At the r2SCAN ΔSCF on r2SCAN+rVV10 geometries level, a C atom (in C12H10Mo; bonded to 2 C and Mo, and to 2 Ru of the surface; one of 2 alike) of reacted Mo(C6H6)2 (split into C12H10Mo (on Ru) and 2 × H (on Ru)) on Ru(0001) (clean surface) (coverage 0.99 per nm²) (remark: its lab check passed, but had no case like this; other products may be lower) shows a C 1s BE (vs. E_F, one-point calibration to experiment) of 284.06 eV.
According to RPBE, a single Si adatom on bare cubic TaN(100), distorted (remark: the same calculation in r2SCAN+rVV10 missed its lab check on barriers; the adatom is metastable, as it's lower once it enters or rearranges the surface; it may sink or react before it hops; a soft, vacancy-free slab, unlike the real crystal) has a hopping barrier along the easiest diffusion direction of 1.127 eV and a hopping diffusion barrier along the second easiest direction of 1.204 eV.
According to r2SCAN+rVV10, the reaction RuO4 → RuO3* + O* at a full inhibitor layer of hexafluoroacetylacetone (enol) (bound by Hhfac → C5HO2F6* + ½ H2; 2.7 per nm²) on bare Cu(111) slab (1.48 nm² cell) (remark: not checked against measurements; an unconfirmed saddle; the inhibitors move aside, over an unknown barrier) has a transition-state level, with the zero of energy at the separated reactants of -2.79 eV, an activation barrier from the adsorbed state of 0.95 eV and a ΔE_TS, inhibited minus uninhibited surface, each at its best site of 0.02 eV.
At the HISS level, Ir on Al's site in alpha-Al2O3 in R-3c (net spin 0 μB at charge 0 and 1 μB at charge -1) (remark: such barriers missed their lab check, and real ones can be far lower) shows an electron capture barrier from Marcus theory (initial charge state 0) of 0.03 eV.
According to RPBE//rev-vdW-DF2, the dissociation of adsorbed SiN(CH₃)₂ into adsorbed N(CH₃)₂ and Si on Mo(111) (remark: not checked against measurements) has an energy change of the surface reaction, each species adsorbed on its own of -0.22 eV.
At the r2SCAN level, ZnO (P63mc) with Al on 1.39% of the Zn sites (5.9×10²⁰ cm⁻³) (periodic array of neutral dopants, at the undoped r2SCAN lattice, no spin-orbit coupling) (remark: not checked against measurements) shows an electron Fermi energy referenced to the conduction band edge of 0.864 eV.
At the ωB97M-V/SMD//B3LYP-D4 level, the aqueous cleavage of the Si-O bond of Si(OSiH3)2(CH3)-OSiH3 (a cluster model of a low-k organosilicate) by two HF (3 further explicit waters, etchant at 1 mol/L, its parts already together, direct path with no adduct) (remark: this method missed its lab check) shows a Gibbs free energy of the reactant complex relative to the separated reactants at 25 °C of 34.5 kJ/mol, a G_rel of the TS (Si–F formation + Si–O scission + 5 H transfers, 25 °C, zero at isolated reactants) of 75.3 kJ/mol and a Gibbs free energy of the product complex relative to the separated reactants at 25 °C of 29.8 kJ/mol.
At the r2SCAN level, Mg-Ti co-doped wurtzite AlN with 8.33% Mg and 8.33% Ti on the cation sites ((0001) film at +1% biaxial strain, one quasi-random Al40Mg4Ti4N48 cell, single domain) (remark: not checked against measurements) shows a piezoelectric tensor component e33 of 2.02 C/m2, a piezoelectric tensor component e31 of -0.52 C/m2, a piezoelectric tensor component e15 of -0.18 C/m2 and a piezoelectric modulus e31,f of a laterally clamped film of -1.31 C/m2.
At the one-shot HSE06 on r2SCAN+rVV10 orbitals and geometries level, a free-standing (010) film of 6 cation layers cut from monoclinic (P21/c) ZrO2 (with 1 H2O taken up on each face per 27 Å² cell) (remark: the same calculation in r2SCAN+rVV10 missed its lab check) shows a γ_surf (mean of both faces, relative to the crystal and free H2O at 0 K) of 0.62 J m-2 and a total-energy change on adsorption per H₂O added to the pristine slab (negative if stabilizing) of -1.127 eV.
According to CCSD(T)//ωB97X-D3(BJ), the gas-phase dissociative ionization e⁻ + BCl3(SMe2) → BCl2(SMe2)⁺ + Cl + 2 e⁻ (remark: not checked against measurements) has a reaction threshold energy from thermochemistry at 0 K of 10.31 eV.
According to r2SCAN, an interstitial O2 molecule in amorphous In-Ga-Zn oxide (In:Ga:Zn = 3:1:2) (at a site beside a void where it rests at charge 0 as a triplet O2 molecule, with O bonded to no metal, and O bonded to no metal, Fermi level at the conduction band minimum, against O2 gas) (remark: a learned potential made the glass; not checked against measurements, and a related check on crystals missed; without dispersion; one site in one model) has a charged-state formation energy (q = 0) of 1.19 eV.
At the detailed balance with unit sticking on RPBE//rev-vdW-DF2 level, NH₃ adsorbate on Al₃Ti(110), Al-terminated (remark: the same calculation in rev-vdW-DF2 missed its lab check on binding energies) shows a log10 of the desorption rate constant in s⁻¹ at 200 °C of 10.3, a log10 of the desorption rate constant in s⁻¹ at 300 °C of 11.0 and a log10 of the desorption rate constant in s⁻¹ at 400 °C of 11.5.
According to rev-vdW-DF2, C₂H₄ adsorbed on the Co/Si-terminated CoSi(100) surface (remark: this method missed its lab check) has a binding energy to the surface (negative if bound) of -1.32 eV and a formation energy with CH₄(g) and H₂(g) as reference states of 1.03 eV.
At the PBE0-D3(BJ)//ωB97X-D3(BJ) level, NO⁻ formation from Co(CO)₃(NO) by gas-phase DEA with loss of neutral Co(CO)₃ (remark: not checked against measurements) shows a reaction threshold energy from thermochemistry at 0 K of 1.63 eV.
According to HSE06, a Mn dopant on an Al site in wurtzite aluminum nitride in P6₃mc (in its lowest form at each charge) (remark: not checked against measurements) has a min eig(P_ij), elastic dipole tensor, q = +1, E_F − E_VBM = 0 (positive for expansion) of -3.9 eV, a second-largest principal value of the elastic dipole tensor P_ij at q = +1 with the Fermi level at the valence band edge (positive sign for expansion) of 2.3 eV and a maximum principal elastic dipole, charge +1, E_F − E_VBM = 0 (positive for expansion) of 3.8 eV.
According to r2SCAN+rVV10//rev-vdW-DF2, the step in which adsorbed CH₂CHCCHCHCHC and adsorbed O react to give adsorbed CHCHCCHCHCHC and adsorbed OH on Rh(111) (remark: not checked against measurements; the slab's lower magnetic state isn't used) has an energy change of the surface reaction, each species adsorbed on its own of 0.08 eV.
At the r2SCAN+rVV10 level, the initially bare MgO(100) surface at HBr coverage of 2.8 nm⁻² (1.41 nm² cell) (remark: a rebuilt layer, which a real surface needn't reach; from a provisional projection) shows a mean ICOHP per Br-Mg bond, added Br with 2 Mg neighbors of -1.24 eV and a mean ICOBI per Br–Mg bond, added Br with 2 Mg neighbors of 0.18.
According to harmonic transition-state theory on RPBE//rev-vdW-DF2, Al(CH₃)I₂(a) → AlI₂(a) + CH₃(a), θ-CuAl₂(001), Al termination has a log10 k_f(200 °C) in s⁻¹ of 2.9, a log10 k_f(300 °C) in s⁻¹ of 4.6, a log10 k_f(400 °C) in s⁻¹ of 5.7, a log10 of the reverse reaction rate per site in s⁻¹ at unit coverages and 300 °C of 5.5 and a log10 of the reaction probability per gas-surface collision at 300 °C of -3.6.
At the harmonic transition-state theory on optB88-vdW//rev-vdW-DF2 level, the reaction chain-C6* → CCCC* + C2* on Ni-terminated δ-Ni2Si(100) (axes b < a < c) (chain-C6: a chain of bare carbon atoms) (remark: the same calculation in rev-vdW-DF2 missed its lab check on barriers) shows a log10 k_f(200 °C) in s⁻¹ of -4.5, a log10 k_f(300 °C) in s⁻¹ of -1.7, a log10 k_f(400 °C) in s⁻¹ of 0.4 and a log10 of the reverse reaction rate per site in s⁻¹ at unit coverages and 300 °C of 3.4.
According to LAK + Boltzmann transport with a constant mean free path, WHfSi in Pnma (r2SCAN structure, axes b < a < c) (remark: not checked against measurements) has a [ρ(B) − ρ(0)]/ρ(0) (orbital, B ⊥ J, mean of three axes, Bλ = 100 T nm) of 3.2 %, a [ρ(B) − ρ(0)]/ρ(0) (orbital, B ⊥ J, mean of three axes, Bλ = 1000 T nm) of 82 %, an orbital Δρ_∥/ρ_0 averaged over three axes at Bℓ = 100 T·nm of 1.4 % and an orbital Δρ_∥/ρ_0 averaged over three axes at Bℓ = 1000 T·nm of 29 %.
At the HISS level, a Zn dopant on a La site in A-lanthanum oxide (net spin 3 μB at charge +2 and 2 μB at charge +1) (remark: the same atoms are lower as another defect; the spin is unsure; the host also self-traps holes; such barriers missed their lab check, and real ones can be far lower) shows a hole capture barrier E_b (classical, CCD, initial charge state q = +1) of 0.00 eV and an E_b (Marcus), hole capture, q = +1 of 0.00 eV.
According to B2GP-PLYP-D3(BJ)//ωB97X-D3(BJ), the gas-phase dissociative electron attachment e⁻ + GeMe3(NH2) → GeMe2(NH2)⁻ + CH3 (remark: not checked against measurements) has a reaction threshold energy from thermochemistry at 0 K of 2.11 eV.
According to HSE06 + Boltzmann transport with a constant mean free path, YB₂C₂ in P4/mbm (r2SCAN structure) (remark: the same calculation in r2SCAN missed its lab check) has an ordinary Hall coefficient R_0 at 295 K in a weak field parallel to a (negative for electron-like carriers) of -3.19 ×10⁻¹⁰ m³/C, a normal Hall coefficient at 295 K in a weak magnetic field parallel to c (negative for n-type conduction) of -1.73 ×10⁻¹⁰ m³/C and an ordinary ⟨R_H⟩ (295 K, B → 0, orientation average) of -2.70 ×10⁻¹⁰ m³/C.
At the r2SCAN-D4/SMD//B3LYP-D4 with 12 explicit outer waters level, the formation of [GaF₂(H₂O)₄]⁺ from [GaF(H₂O)₅]²⁺ and F⁻ in water with loss of H₂O (remark: the same calculation in ωB97M-V/SMD missed its lab check; the method's mean absolute error on like measurements is 1.9 log units) shows a base-10 logarithm of the binding constant K at 25 °C of 1.6.